DFT results

When α-tellurium(IV) oxide is calculated with r2SCANh, the lattice constant a is 4.825 Å and the c lattice constant is 7.711 Å. In experiments on TeO2 (P41212), a = 4.81, c = 7.613 Å (paratellurite, tetragonal).
We ran HSE06+D3 on FeSi2 [Cmce] and found that its TD is 811 K. Experiment gives it a Debye temperature of 630 K (0 K, calorimetric, heat capacity).
When zinc blende gallium monoarsenide is calculated with r2SCAN+D4, the calculated band gap is 1.1 eV. In experiments on it, the band gap is 1.4 eV (zincblende).
When tetragonal BaC2 [I4/mmm] is calculated with PBE+D3, the lattice constant a is 4.350 Å and the c lattice constant is 7.196 Å. When it is measured, a = 4.4, c = 7.06 Å (C11 type).